Calculated properties

Crystal, Symmetry, Functional, Width of the energy range where the principal components of Re ε differ in sign [eV], "Mean ε2 over 800–2500 nm (interband only, no Drude term)"
Ca4La2Bi3O2, I4/mmm, r²SCAN+rVV10, 0.46, 0.93